Simulation summary

| Crystal | Case | Theory | Remark | Segregation energy ΔE_seg from a bulk Mo substitutional site (negative if bound) [eV] |
|---|---|---|---|---|
| Ru segregated at the Σ9 (114)[1-10] symmetric tilt grain boundary in bcc Mo | Mo-site substitution, d = 1.5 Å from the GB plane, GB area per solute 0.84 nm² | r²SCAN | this method missed its lab check | -0.80 |